Simulation summary

With GGA-PBEsol, we obtain for ordered RbKAgAs0.25P0.75 (Cm, monoclinic) an alloy formation enthalpy from the P21/m parent compounds RbKAgP and RbKAgAs of 0.582 meV per atom.